We ran r²SCAN+rVV10 on rhombohedral Nb2Cr2C3 (No. 166) and found that its shear modulus is 61 GPa and its Young's modulus is 166 GPa.
When orthorhombic YIrGe (No. 62) is calculated with r²SCAN+rVV10, the shear modulus is 74 GPa and the Young's modulus is 191 GPa.
We ran r²SCAN on ScMnGe (P-62m) and found that its shear modulus is 67 GPa and its Young's modulus is 161 GPa.
We ran r²SCAN on hexagonal Nb5N6 (No. 193) and found that its shear modulus is 165 GPa and its Young's modulus is 416 GPa.
When tetragonal Ag2GaAlSe4 (No. 82) is calculated with r²SCAN+rVV10, the shear modulus is 15 GPa and the Young's modulus is 42 GPa.
We ran r²SCAN on Sr2Pt2Ga (C2/c) and found that its shear modulus is 33 GPa and its Young's modulus is 87 GPa.
We ran r²SCAN+rVV10 on rhombohedral ordered Hg0.5Zn0.5S (No. 160) and found that its shear modulus is 21 GPa and its Young's modulus is 57 GPa.
We ran r²SCAN on triclinic Ti5Mo (No. 2) and found that its shear modulus is 53 GPa and its Young's modulus is 139 GPa.